Computed values

4H-SiC (space group P63mc), Sc on Si's site next to a vacancy of C, on the hexagonal site of C and the quasi-cubic site of Si, net spin 1 μB at charge 0 and 0 μB at charge -1 by DD-r2SCAN (remark: the spin is unsure; a lower electronic state was found; such barriers missed their lab check, and real ones can be far lower) => classical electron trapping barrier from configuration-coordinate potential energy curves, defect charge 0 before capture 0.59 eV, electron capture barrier from Marcus theory (initial charge state 0) 0.40 eV, classical h⁺ capture barrier (CCD curve crossing, q<sub>initial</sub> = -1) 2.08 eV, activation barrier for capture of a hole at charge -1, Marcus model 1.89 eV
sinoite (Si<sub>2</sub>N<sub>2</sub>O), substitutional Bi impurity at the Si site, total magnetization (μB): 1 for q = -2, 0 for q = -3, metastable minimum for q = -2 by r2SCAN (remark: it has rearranged away from the named sites; one charge is never the lowest (negative U); the same atoms are lower as another defect; one vibration describes it poorly; such barriers missed their lab check, and real ones can be far lower) => classical electron trapping barrier from configuration-coordinate potential energy curves, defect charge -2 before capture 0.43 eV, electron capture barrier from Marcus theory (initial charge state -2) 0.04 eV, activation barrier for capture of a hole at charge -3, Marcus model 1.78 eV
zinc blende Si<sub>0.5</sub>Ge<sub>0.5</sub>, vacancy on the Si sublattice complexed with a substitutional Sb impurity at the Si site, ordered alloy, total magnetic moment 1 μB for q = 0 and 2 μB for q = -1 by DD-r2SCAN (remark: the same atoms are lower as another defect; the spin is unsure; from an extrapolated curve; such barriers missed their lab check, and real ones can be far lower) => classical electron trapping barrier from configuration-coordinate potential energy curves, defect charge 0 before capture 0.97 eV, classical h⁺ capture barrier (CCD curve crossing, q<sub>initial</sub> = -1) 0.34 eV
wurtzite AlN, vacancy on the N sublattice complexed with a substitutional Ge impurity at the Al site, total magnetization (μB): 1 for q = -1, 0 for q = -2, metastable minimum for q = -1 by HISS (remark: one charge is never the lowest (negative U); such barriers missed their lab check, and real ones can be far lower) => classical electron trapping barrier from configuration-coordinate potential energy curves, defect charge -1 before capture 0.24 eV, electron capture barrier from Marcus theory (initial charge state -1) 0.20 eV
monoclinic Ga<sub>2</sub>O<sub>3</sub>, vacancy on the Ga sublattice complexed with a substitutional Hf impurity at the Ga site, at Ga sites with 4 O neighbors (average 1.84 Å) and 4 O neighbors (average 1.84 Å), spin moment 1 μB in the -1 charge state and 0 μB in the -2 charge state, with the -1 charge state in a metastable structure by HSE06 (remark: it has rearranged away from the named sites; one charge is never the lowest (negative U); the carrier changes its orbital on the way; the host also self-traps holes; from an extrapolated curve; such barriers missed their lab check, and real ones can be far lower) => classical h⁺ capture barrier (CCD curve crossing, q<sub>initial</sub> = -2) 0.02 eV
diamond cubic Si, Te substitutional complexed with a B substitutional, total magnetic moment 0 μB for q = +1 and 1 μB for q = 0 by HISS (remark: depends on the cell's size; from an extrapolated curve; such barriers missed their lab check, and real ones can be far lower) => classical electron trapping barrier from configuration-coordinate potential energy curves, defect charge +1 before capture 0.06 eV
alpha-Al<sub>2</sub>O<sub>3</sub>, substitutional Bi impurity at the Al site, total magnetic moment 1 μB for q = -1 and 0 μB for q = -2 by DD-r2SCAN (remark: such barriers missed their lab check, and real ones can be far lower) => classical electron trapping barrier from configuration-coordinate potential energy curves, defect charge -1 before capture 0.01 eV, electron capture barrier from Marcus theory (initial charge state -1) 0.00 eV
zinc blende GaAs (space group F-43m), interstitial H atom complexed with a vacancy on the As sublattice, total magnetization (μB): 0 for q = +2, 1 for q = +1, metastable minimum for q = +1 by HSE06 (remark: one charge is never the lowest (negative U); one vibration describes it poorly; such barriers missed their lab check, and real ones can be far lower) => classical electron trapping barrier from configuration-coordinate potential energy curves, defect charge +2 before capture 0.14 eV, electron capture barrier from Marcus theory (initial charge state +2) 0.00 eV, classical h⁺ capture barrier (CCD curve crossing, q<sub>initial</sub> = +1) 0.04 eV, activation barrier for capture of a hole at charge +1, Marcus model 0.05 eV
beta-Si<sub>3</sub>N<sub>4</sub>, vacancy on the N sublattice complexed with a substitutional B impurity at the Si site, on N bonded to 3 Si at 1.73 Å on average, magnetization 0 μB per cell at charge +2 and 1 μB per cell at charge +1 by r2SCAN (remark: one charge is never the lowest (negative U); the carrier changes its orbital on the way; from an extrapolated curve; such barriers missed their lab check, and real ones can be far lower) => classical electron trapping barrier from configuration-coordinate potential energy curves, defect charge +2 before capture 0.57 eV
monoclinic HfO2 (space group P21/c), Ba on Hf's site next to F on O's site, on the O site with 3 Hf neighbours at a mean 2.08 Å, net spin 1 μB at charge -2 and 0 μB at charge -3 by r2SCAN (remark: it has rearranged away from the named sites; one charge is never the lowest (negative U); one charge would lose its carrier to a band; such barriers missed their lab check, and real ones can be far lower) => classical electron trapping barrier from configuration-coordinate potential energy curves, defect charge -2 before capture 0.24 eV, electron capture barrier from Marcus theory (initial charge state -2) 0.24 eV
quartz (SiO<sub>2</sub>) (space group P3<sub>2</sub>21), substitutional C impurity at the Si site complexed with a substitutional Al impurity at the Si site, total magnetic moment 1 μB for q = 0 and 0 μB for q = -1 by HSE06 (remark: the carrier changes its orbital on the way; one vibration describes it poorly; from an extrapolated curve; such barriers missed their lab check, and real ones can be far lower) => classical h⁺ capture barrier (CCD curve crossing, q<sub>initial</sub> = -1) 0.04 eV
rutile SnO2 (space group P42/mnm), Rh on Sn's site, net spin 1 μB at charge 0 and 0 μB at charge -1 by DD-r2SCAN (remark: such barriers missed their lab check, and real ones can be far lower) => classical electron trapping barrier from configuration-coordinate potential energy curves, defect charge 0 before capture 0.12 eV, electron capture barrier from Marcus theory (initial charge state 0) 0.13 eV, classical h⁺ capture barrier (CCD curve crossing, q<sub>initial</sub> = -1) 1.41 eV, activation barrier for capture of a hole at charge -1, Marcus model 1.28 eV
hexagonal La2O3 (space group P-3m1), Ni on La's site, net spin 3 μB at charge 0 and 2 μB at charge -1 by DD-r2SCAN (remark: the host also self-traps holes; from an extrapolated curve; such barriers missed their lab check, and real ones can be far lower) => classical h⁺ capture barrier (CCD curve crossing, q<sub>initial</sub> = -1) 0.08 eV
HfZrO4 (space group Pc), Sb on Hf's site, net spin 0 μB at charge +1 and 1 μB at charge 0 by r2SCAN (remark: one charge is never the lowest (negative U); the host also self-traps holes; such barriers missed their lab check, and real ones can be far lower) => classical h⁺ capture barrier (CCD curve crossing, q<sub>initial</sub> = 0) 0.57 eV, activation barrier for capture of a hole at charge 0, Marcus model 0.40 eV
alpha-quartz GeO2 (space group P3121), Mg on Ge's site, net spin 4 μB at charge +2 and 3 μB at charge +1, in a metastable form at charge +2 and +1 by HSE06 (remark: the same atoms are lower as another defect; such barriers missed their lab check, and real ones can be far lower) => classical h⁺ capture barrier (CCD curve crossing, q<sub>initial</sub> = +1) 0.06 eV, activation barrier for capture of a hole at charge +1, Marcus model 0.05 eV
wurtzite ZnO (space group P63mc), In on Zn's site next to a vacancy of Zn, net spin 2 μB at charge +1 and 1 μB at charge 0 by r2SCAN (remark: one charge would lose its carrier to a band; depends on the cell's size; from an extrapolated curve; such barriers missed their lab check, and real ones can be far lower) => classical electron trapping barrier from configuration-coordinate potential energy curves, defect charge +1 before capture 1.45 eV
bixbyite In<sub>2</sub>O<sub>3</sub>, vacancy on the O sublattice complexed with a substitutional Ti impurity at the In site, 6-fold O-coordinated In site, mean distance 2.19 Å, total magnetic moment 1 μB for q = +2 and 0 μB for q = +1, metastable configuration for q = +1 by HISS (remark: a lower state was found; one charge is never the lowest (negative U); the pair isn't bound at some charges; the host also self-traps holes; such barriers missed their lab check, and real ones can be far lower) => classical h⁺ capture barrier (CCD curve crossing, q<sub>initial</sub> = +1) 1.24 eV
anatase (TiO<sub>2</sub>), substitutional Fe impurity at the Ti site, total magnetic moment 4 μB for q = +2 and 3 μB for q = +1 by r2SCAN (remark: the same atoms are lower as another defect; the spin is unsure; such barriers missed their lab check, and real ones can be far lower) => classical electron trapping barrier from configuration-coordinate potential energy curves, defect charge +2 before capture 0.56 eV
cubic CdTe, native Te interstitial, total magnetic moment 0 μB for q = +2 and 1 μB for q = +1 by r2SCAN (remark: the same atoms are lower as another defect; one vibration describes it poorly; one charge would lose its carrier to a band; from an extrapolated curve; such barriers missed their lab check, and real ones can be far lower) => classical electron trapping barrier from configuration-coordinate potential energy curves, defect charge +2 before capture 0.23 eV, electron capture barrier from Marcus theory (initial charge state +2) 0.09 eV, activation barrier for capture of a hole at charge +1, Marcus model 0.28 eV
zircon (ZrSiO<sub>4</sub>), substitutional F impurity at the O site, total magnetization (μB): 1 for q = 0, 0 for q = -1, metastable minimum for q = 0 by HISS (remark: one charge is never the lowest (negative U); such barriers missed their lab check, and real ones can be far lower) => classical electron trapping barrier from configuration-coordinate potential energy curves, defect charge 0 before capture 0.00 eV, electron capture barrier from Marcus theory (initial charge state 0) 0.00 eV, classical h⁺ capture barrier (CCD curve crossing, q<sub>initial</sub> = -1) 2.46 eV, activation barrier for capture of a hole at charge -1, Marcus model 1.57 eV
monoclinic ZrO<sub>2</sub>, substitutional As impurity at the O site, on O bonded to 3 Zr at 2.09 Å on average, magnetization 1 μB per cell at charge +2 and 0 μB per cell at charge +1 by DD-r2SCAN (remark: it has rearranged away from the named sites; one charge is never the lowest (negative U); such barriers missed their lab check, and real ones can be far lower) => classical electron trapping barrier from configuration-coordinate potential energy curves, defect charge +2 before capture 2.36 eV, electron capture barrier from Marcus theory (initial charge state +2) 0.87 eV
2H-WS<sub>2</sub>, substitutional Ti impurity at the W site, total magnetic moment 0 μB for q = 0 and 1 μB for q = -1 by r2SCAN (remark: such barriers missed their lab check, and real ones can be far lower) => classical h⁺ capture barrier (CCD curve crossing, q<sub>initial</sub> = -1) 0.41 eV, activation barrier for capture of a hole at charge -1, Marcus model 0.34 eV
zinc blende ZnSe (space group F-43m), substitutional Ag impurity at the Zn site, total magnetic moment 1 μB for q = 0 and 0 μB for q = -1 by r2SCAN (remark: from an extrapolated curve; such barriers missed their lab check, and real ones can be far lower) => classical h⁺ capture barrier (CCD curve crossing, q<sub>initial</sub> = -1) 0.10 eV
wurtzite GaN, substitutional Sc impurity at the Ga site complexed with a substitutional P impurity at the N site, total magnetic moment 1 μB for q = +1 and 0 μB for q = 0 by HISS (remark: the pair isn't bound at some charges; such barriers missed their lab check, and real ones can be far lower) => classical h⁺ capture barrier (CCD curve crossing, q<sub>initial</sub> = 0) 0.00 eV, activation barrier for capture of a hole at charge 0, Marcus model 0.00 eV